DFT results

Calculations on the (110) face of CsCl-type CoAl with PET-MAD, on structures that it relaxed and DFT didn't (remark: on (110), next to Al and Co) yield a CH4 dissociation final-state energy E_FS (adjacent fragments, ML potential energies and geometries) of -0.03 eV.